Q: What does BLYP give for CdHgZn2S4 [I-42m] (uniaxial [001] strain of +1%)?
A: The calculated bandgap is 0.93 eV.

Q: What does vdW-DF-C09 give for Zn2AuGaSe4 [Amm2]?
A: The V/N is 24.6 Å³/atom.

Q: What does WC give for Mo3Co2NiSi3 [P3m1] (uniaxial [1-100] strain of +2%)?
A: The calculated bandgap is 0.00 eV.

Task: estimate the r²SCAN result for ZrSi2 [Cmcm] (+2% biaxial strain in the (010) plane).
Answer: maximum distance from Si to its first-shell neighbors 2.978 angstrom and out-of-plane strain normal to (010) -1.487 %

Task: estimate the PBEsol+D3 result for Bi2Se2ICl [P3m1].
Answer: calculated bandgap 0.71 eV

Q: What does MACE-MPA-0 (machine-learned potential) give for Ag2HgSiS3Se [Cm]?
A: The lowest ω_opt(Γ) (< 0 if imaginary) is 20.69 cm⁻¹.

Task: estimate the HSE result for In3As2Sb [P-3m1] (uniaxial [0001] strain of +1.2%).
Answer: electronic DOS in a window of about ±0.2 eV centered on the Fermi energy 0.352 states/eV per atom

Q: What does GGA-PBEsol give for Cd4Hf3SnO12 [P-1] (uniaxial [001] strain of +3%)?
A: The strong-absorption onset (α = 10 μm⁻¹) is 3.529 eV, the R(589 nm) is 17.20 %, the n at 589 nm is 2.417, the extinction coefficient at 589 nm is 0.004, the n at 193 nm is 2.301 and the extinction coefficient at 193 nm is 1.452.